DFT results

formula, symmetry, system, theory, remark, result
corundum (aluminium oxide), -, "pair made of zirconium incorporated on the aluminum sublattice and magnesium incorporated on the aluminum sublattice, q = -1, S = 1/2, approximately C1 symmetry", hybrid DFT (HSE06), -, total aluminum spin population 0.03 electrons; total magnesium spin population 0.00 electrons; total oxygen spin population 0.26 electrons; total zirconium spin population 0.70 electrons
2H-aluminium nitride, -, "pair made of germanium incorporated on the aluminum sublattice and calcium incorporated on the aluminum sublattice, q = -1, S = 1/2, approximately C1 symmetry", hybrid DFT (HSE06), this charge is never the stable one, total aluminum spin population 0.18 electrons; total calcium spin population 0.00 electrons; total germanium spin population 0.29 electrons; total nitrogen spin population 0.53 electrons
ordered Hf0.5Zr0.5O2, Pc, "pair made of nitrogen incorporated on the oxygen sublattice and aluminum incorporated on the zirconium sublattice, ferroelectric orthorhombic phase with alternating (001) planes of Hf and Zr, q = +3, S = 1/2, at the O site neighboring 1 Hf and 2 Zr at 2.11 Å on average, near-C1 symmetry", DD-PBE0 on HSE06 geometries, -, total aluminum spin population 0.02 electrons; total hafnium spin population 0.02 electrons; total nitrogen spin population 0.57 electrons; total oxygen spin population 0.39 electrons; total zirconium spin population 0.00 electrons
C, Fd-3m, "Al on C's site next to B on C's site, charge +1, spin 1/2, about Cs symmetry", DD-PBE0 on HSE06 geometries, probably depends on the cell's size, total aluminum spin population 0.05 electrons; total boron spin population 0.00 electrons; total carbon spin population 0.95 electrons
monoclinic ZrO2, P21/c, "Al on Zr's site next to a vacancy of O, charge +2, spin 1/2, on the O site with 3 Zr at a mean 2.09 Å, about C1 symmetry", hybrid DFT (HSE06), -, total aluminum spin population -0.01 electrons; total oxygen spin population 1.02 electrons; total zirconium spin population -0.01 electrons
HfO2, Pca21, "Al on Hf's site next to N on O's site, charge +1, spin 1/2, on the O site with 3 Hf at a mean 2.10 Å, about C1 symmetry", hybrid DFT (HSE06), the electron may be partly the host's own, total aluminum spin population 0.00 electrons; total hafnium spin population 0.01 electrons; total nitrogen spin population 0.81 electrons; total oxygen spin population 0.18 electrons